DFT results

* 2H-ZnSe, (10-10) surface, thickness t = 13.8 Å: DFT-PBEsol ionization potential 5.7 eV [measured: ZnSe (phase not stated): ionisation energy 6.82 eV (photothreshold)]
* CuInSSe [P3m1, #156], (11-20) surface, thickness t = 8.0 Å: DFT-PBE ionization potential 5.1 eV
* GeBi₂Te₄ [R-3m, #166], sheet, 2 ML: DFT-HSE06 ionization potential 5.1 eV
* indium aluminum nitride InAlN₂ [R3m, #160], (11-20) surface, thickness t = 6.7 Å: HSE06@PBE ionization potential 6.1 eV
* Ga₂SeS, sheet: DFT (LDA) ionization potential 6.1 eV
* GeO [P4/nmm], sheet, 2 layers: HSE06@PBE ionization potential 5.5 eV
* CaZnF4 [Cmmm], (010) surface, 7.1 Å film: PBE0@PBE ionization potential 10.5 eV
* GeSc2Te4, sheet: DFT (LDA) ionization potential 5.5 eV
* tungsten molybdenum sulfide WMoS₄ [Cm, #8], sheet, number of layers: 1: vdW-DF-cx ionization potential 6.0 eV
* β-GaSe [P63/mmc], sheet, 1 layer: PBE+D3(BJ) ionization potential 5.8 eV [measured: GaSe (phase not stated): ionisation energy 5.4 eV]
* alpha-MoO3 [Pnma], sheet, 2 layers: PBE0@PBE ionization potential 10.0 eV [measured: MoO3 (Pnma): ionisation energy 9.5 eV]
* lead selenide PbSe, (110) film, thickness ≈ 13 Å, Cd substituted for the outermost Pb: rev-vdW-DF2 ionization potential 5.3 eV
* Li₂TaSbO₆ [R-3, #148], (11-20) surface, thickness t = 5.2 Å: PW91 ionization potential 6.6 eV
* GeSi₃ [P3m1, #156], (11-20) surface, hydrogen-terminated film, 3.9 Å thick: DFT-HSE06 ionization potential 6.1 eV
* SiH [P-3m1, #164], sheet, 2 ML: DFT-r2SCAN ionization potential 5.3 eV
* In₂AlPAs₂ [Cm, #8], (010) surface, thickness t = 8.3 Å: LAK ionization potential 5.5 eV
* zinc-blende SiGe, (110) surface, hydrogen-terminated film, 5.9 Å thick: DFT-PBE ionization potential 4.8 eV
* GeSiO₄ [Cmmm, #65], (010) surface, thickness t = 12.3 Å: PBEsol+D3(BJ) ionization potential 7.8 eV
* 2H-AlP, (11-20) surface, thickness t = 7.7 Å: PBE0@PBE ionization potential 6.7 eV
* cadmium zinc sulfide CdZnS₂ [R3m, #160], (11-20) surface, thickness t = 5.9 Å: DFT-HSE06 ionization potential 6.6 eV
* barium silver antimonide Ba₂AgSb [Fm-3m, #225], (110) surface, thickness t = 11.6 Å: DFT-r2SCAN ionization potential 2.8 eV
* Ga₂InP₂As [Imm2, #44], (010) surface, thickness t = 12.0 Å: DFT-PBE ionization potential 5.0 eV
* gallium aluminum telluride GaAlTe₂ [P3m1, #156], sheet, 3 ML: PBE+D3(BJ) (remark: doubtful) ionization potential 4.9 eV
* CdI2-type MgI₂, sheet, number of layers: 1: PBE+D3(BJ) ionization potential 6.3 eV